First-principles data

Compound	Case	Functional	Remark	Result
a-HfO2 with an OH site density of 6.7 sites/nm²	Hf(NO3)4 adsorbed on a full inhibitor layer of aniline (bound by aniline + OH* → C6H6N* + H2O; 4.2 per nm²), less one molecule per cell,, 1.19 nm² cell	r2SCAN+rVV10	one patch of a glass that a learned potential made	shortest distance from the molecule's O to an inhibitor's H 2.48 angstrom; height of the precursor Hf atom above the topmost heavy atom of the undisturbed layer 0.1 angstrom; total Bader charge of the adsorbed molecule -0.08 e
bare W(110)	reaction SiH2I2 → SiH2I* + I* at a full inhibitor layer of aniline (bound by aniline → C6H6N* + ½ H2; 2.7 per nm²), less one molecule per cell,, 1.48 nm² cell, gas at 10 Pa	transition-state theory on rev-vdW-DF2//r2SCAN+rVV10	not checked against measurements; an upper limit; its electronic state is in doubt; with estimated vibrations	log10(r_net / s⁻¹) per site at 250 °C, competing reactions neglected 4.1; log10(r_net / s⁻¹) per site at 400 °C, competing reactions neglected 4.1; log10(r_net / s⁻¹) per site at 550 °C, competing reactions neglected 4.0
α-cristobalite SiO2(101) with 4.9 single silanols per nm²	reaction O-[C3H9Si]* + HfCl4 → O-HfCl3* + [C3H9Si]Cl at a full inhibitor layer of (dimethylamino)trimethylsilane (bound by SiMe3(NMe2) + H* → SiC3H9* + C2H7N; 2.5 per nm²), less one molecule per cell,, 1.63 nm² cell	r2SCAN+rVV10	not checked against measurements	apparent barrier (transition state vs. separated reactants) 0.97 eV; activation energy from the adsorbed state 2.10 eV; ΔE_rxn (separated reactants → adsorbed products) -0.78 eV; reaction energy between isolated reactants and isolated products -0.17 eV
Ru(0001)-(2×2)-O (0.25 ML, hcp sites)	MoO2Cl2 adsorbed on a full inhibitor layer of butanethiol (bound by BuSH → C4H9S* + ½ H2; 5.7 per nm²), 1.76 nm² cell	r2SCAN+rVV10	not checked against measurements	molecular E_ads, negative for exothermic adsorption -0.61 eV
bare TiN(100)	reaction Ru(tmm)(CO)3 → Ru(tmm)(CO)2* + CO* (Ru(tmm)(CO)3 = tricarbonyl(trimethylenemethane)ruthenium) at a full inhibitor layer of diethyl sulfide (bound by Et2S → C2H5S* + C2H5*; 2.2 per nm²), 1.78 nm² cell	rev-vdW-DF2//r2SCAN+rVV10	not checked against measurements; a higher saddle may lie on the way; an unconfirmed saddle; its electronic state is in doubt; other bonds change too	activation energy from the adsorbed state 2.06 eV